* Ni1 Ru5 (R32): GGA-PBEsol calculated energy gap 0.00 eV
* Ru2Ni5Ge2Si2 (P3m1): MS-PBEl density of states within about 0.4 eV of the Fermi energy 0.564 states/eV per atom
* ordered NbW0.5Mo0.5 (F-43m), neutral Nb-on-Mo antisite (Nb_Mo), 32-atom supercell: HSE density of states within about 0.4 eV of the Fermi energy 0.561 states/eV per atom
* Ba1 Fe1 O5 Sr2, (010) film, approximately 12 Å thick, indexed in the unit cell of the ordered structure: HSE (remark: doubtful) density of states within about 0.2 eV of the Fermi energy 0.033 states/eV per atom, degree of spin polarisation around EF 100 %
* Li1 P1 (P2_1/c), (010) face, 9.8 Å thick layer: r²SCAN+rVV10 electron work function 4.34 eV
* Au12 Mg1 Pd3 (P4/mmm), neutral N interstitial (N_i), 32-atom cell, μi = μi(pure element): MACE-MPA-0 (machine-learned potential) energy of formation 2.67 eV
* Rh (Fm-3m), Pb on a lattice site (Pb_Rh), sublattice concentration 1/27: vdW-DF3-opt2 density of states within about 0.4 eV of the Fermi energy 1.472 states/eV per atom
* In3 Mg1 Pd3 (R-3m), Pb atom occupying an In lattice site (Pb_In), sublattice concentration 1/12: LDA (VWN) density of states within about 0.4 eV of the Fermi energy 0.418 states/eV per atom
* Au1 Sr2 (Pnnm), (001) face, 6.7 Å thick layer: r²SCAN average nearest-neighbor distance ⟨dNN⟩ 3.075 Å, film thickness measured between the outermost atomic centers 4.466 Å, shortest nearest-neighbor distance 3.058 Å
* Cr1 Mo2 N4 W1 (P3m1), Ti atom occupying a Cr lattice site (Ti_Cr) (site 2 of 2), 16.7% Ti doping: r²SCAN density of states within about 0.4 eV of the Fermi energy 0.448 states/eV per atom
* BaSb3 (C2/m), Bi substituting for Sb (3-fold site), 1 in 24: GGA-PBEsol substitution energy E_sub 0.10 eV
* V3W3N4 (P4mm): GGA-PBEsol (remark: without LO-TO splitting) maximum zone-center phonon frequency (no LO-TO splitting) 644 1/cm
* Bi1 Cu4 In3 Sb1 Sn3 (Pm): HSE (remark: doubtful: it includes the strain energy of another functional's geometry) ΔEf 0.02 eV/atom
* Ag2 Pd3 Sn1 (P2/m), (001) face, 13.9 Å thick layer: r²SCAN density of states within about 0.2 eV of the Fermi energy 0.356 states/eV per atom
* ZrTi4NbN6 (P3m1), neutral O interstitial, 48-atom cell, from the pure elements: r²SCAN+D3(BJ)-ATM energy of formation 1.04 eV
* VMoSi (P-62m): LDA density of states within about 0.2 eV of the Fermi energy 0.517 states/eV per atom
* Ta3W2Mo (Cmmm), (010) surface, 20.3 Å film: AM05 calculated energy gap 0.00 eV
* Mg4 Mn1 Pd5 (P4/mmm), (110) face, 4.3 Å thick layer: PBEsol+DMFT (remark: not the ground state) calculated energy gap 0.00 eV
* Fe4 Ni5 (I4/mmm), (100) face, 15.0 Å thick layer: r²SCAN (remark: doubtful) degree of spin polarisation around EF -58.20 %
* Al1 C3 Mg2 Nb6 (Cm): r²SCAN+SOC atomic volume 15.4 Å³/atom
* Mo5 Ta1 W4 (P4/mmm), (101) face, 12.4 Å thick layer: HSE (remark: doubtful) density of states within about 0.2 eV of the Fermi energy 0.502 states/eV per atom
* Hg1 Pb2 Se2 Sn1 Te2 (P2/m): r²SCAN-L (remark: doubtful: it includes the strain energy of another functional's geometry) ΔEf -0.36 eV/atom
* Cu2HgSnTe4 (I-42m), Si substituting for Cu, 1 in 8: HSE (remark: doubtful) substitution energy E_sub 2.86 eV
* Mg1 Pb2 S3 (P-3m1), Se atom occupying a S lattice site (Se_S) (next to 3 Mg and 3 Pb), sublattice concentration 1/12: GGA-PBEsol calculated largest eigenvalue gap in the neighborhood of the Fermi level 0.327 eV, calculated highest occupied to lowest unoccupied eigenvalue gap 0.327 eV
* As1 Sn2 Te1 (R3m), (11-20) face, 8.2 Å thick layer: vdW-DF-cx (remark: doubtful: it includes the strain energy of another functional's geometry) surface energy 0.58 J/m2
* ScInAl2N4 (C2/m), Pb substituting for Al, 1 in 8: GGA-PBEsol (remark: doubtful) net spin magnetisation per cell 0.167 μB, highest spin magnetic moment among all atomic sites 0.030 μB
* Cu4 Y1 Zn2 (I4/mmm), (100) face, 9.5 Å thick layer: r²SCAN+SOC (remark: doubtful: it includes the strain energy of another functional's geometry) surface energy 1.56 J/m2
* Co1 Ge1 Si1 Ti1 (Pmn2_1), (100) face, 3.8 Å thick layer: SevenNet-0 (machine-learned potential) surface energy 1.02 J/m2
* Ag4Zn3 (I4/mmm), neutral Zn vacancy (next to 8 Ag and 4 Zn), 35-atom cell: HISS density of states within about 0.4 eV of the Fermi energy 0.229 states/eV per atom
* B1 Ni1 Rh2 Y1 (P2/m), C atom occupying a B lattice site (C_B), sublattice concentration 1/6: SOGGA density of states within about 0.4 eV of the Fermi energy 0.301 states/eV per atom
* γ-GaSe, vanadium atom occupying a Ga lattice site (site 2 of 2), 25% V doping: r²SCAN+rVV10 (remark: doubtful: the moment doesn't fit the electron count, so bands are partly filled on this k-mesh) net spin magnetisation per cell 2.49 μB, highest spin magnetic moment among all atomic sites 2.211 μB
* Pt1 Se6 Ta2 (C2/m), sheet, 2 monolayers: r²SCAN+D3(BJ) (remark: doubtful) electron work function 5.12 eV